Computed values

At the HSE06 on r2SCAN geometries level, a Ga atom (neighbours O at 1.78, 1.86 and 1.89 Å; nearest metal In at 2.89 Å; 1.71 Å from the defect) with the most spin in its sphere at an O vacancy (charge +1; the missing O was bonded to 1 In and 2 Ga; nearest metals Ga at 1.7 Å, In at 1.8 Å, Ga at 2.5 Å, Zn at 3.4 Å and In at 3.4 Å) in InGaZnO$_4$ in a low-density amorphous state at 5.53 g/cm³ (remark: a learned potential made the glass; this form is never the stable one in HSE06) shows a net s spin on the atom (in its PAW sphere) of 0.063 electrons, a net p spin on the atom (in its PAW sphere) of 0.089 electrons and a net d spin on the atom (in its PAW sphere) of 0.015 electrons.